Crystal & Symmetry & Functional & Result & experimental value \\
\hline
β-Ta$_2$N & - & r2SCAN meta-GGA & mean linear thermal expansion (100 K) 2.8 ppm/K; mean linear thermal expansion (200 K) 4.2 ppm/K; mean linear thermal expansion (300 K) 5.1 ppm/K; mean linear thermal expansion (400 K) 5.5 ppm/K; mean linear thermal expansion (500 K) 5.8 ppm/K; mean linear thermal expansion (700 K) 6.0 ppm/K & Ta2N (phase not stated): linear thermal expansion coefficient = 5.2 10⁻⁶/K (293 to 1273 K, porosity 5.4%) \\
trigonal AlCo$_2$Si$_2$ & P$\bar{3}$m1 & r2SCAN meta-GGA & mean linear thermal expansion (1000 K) 10.9 ppm/K; mean linear thermal expansion (1300 K) 11.0 ppm/K & - \\
α-GeTe & R3m & r²SCAN+rVV10 & mean linear thermal expansion (100 K) 12.9 ppm/K; mean linear thermal expansion (200 K) 13.9 ppm/K; mean linear thermal expansion (300 K) 14.1 ppm/K; mean linear thermal expansion (400 K) 14.2 ppm/K; mean linear thermal expansion (500 K) 14.2 ppm/K; mean linear thermal expansion (700 K) 14.3 ppm/K & linear thermal expansion coefficient = 23 10⁻⁶/K (298 K) \\
tetragonal Hf$_3$Si$_2$ & P4/mbm & r2SCAN meta-GGA & mean linear thermal expansion (100 K) 4.3 ppm/K; mean linear thermal expansion (200 K) 6.3 ppm/K; mean linear thermal expansion (300 K) 7.0 ppm/K; mean linear thermal expansion (400 K) 7.3 ppm/K; mean linear thermal expansion (500 K) 7.5 ppm/K; mean linear thermal expansion (700 K) 7.6 ppm/K & - \\
tetragonal ScCu$_2$O$_4$ & I4$_1$/a & r2SCAN meta-GGA & mean linear thermal expansion (1000 K) 10.0 ppm/K; mean linear thermal expansion (1300 K) 10.1 ppm/K & - \\
cubic AgCu$_7$ & Fm$\bar{3}$m & r2SCAN meta-GGA & mean linear thermal expansion (1000 K) 16.9 ppm/K & - \\
Cu2HgSiS4 & I-42m & r2SCAN meta-GGA & mean linear thermal expansion (1000 K) 11.4 ppm/K; mean linear thermal expansion (1300 K) 11.5 ppm/K & - \\
ZrTiN2 & R-3m & r2SCAN meta-GGA & mean linear thermal expansion (100 K) 2.9 ppm/K; mean linear thermal expansion (200 K) 5.9 ppm/K; mean linear thermal expansion (300 K) 7.4 ppm/K; mean linear thermal expansion (400 K) 8.2 ppm/K; mean linear thermal expansion (500 K) 8.6 ppm/K; mean linear thermal expansion (700 K) 9.1 ppm/K & - \\
AlTi$_2$C MAX phase & - & r2SCAN meta-GGA & mean linear thermal expansion (1000 K) 8.3 ppm/K; mean linear thermal expansion (1300 K) 8.4 ppm/K & - \\
α-Ta5Si3 & I4/mcm & r2SCAN meta-GGA & mean linear thermal expansion (1000 K) 6.5 ppm/K; mean linear thermal expansion (1300 K) 6.5 ppm/K & - \\
wurtzite GaAs & P6$_3$mc & r2SCAN meta-GGA & mean linear thermal expansion (1000 K) 7.2 ppm/K; mean linear thermal expansion (1300 K) 7.2 ppm/K & - \\
trigonal ordered Ga$_{0.5}$Al$_{0.5}$N & P3m1 & r2SCAN meta-GGA & mean linear thermal expansion (1000 K) 5.7 ppm/K; mean linear thermal expansion (1300 K) 5.8 ppm/K & - \\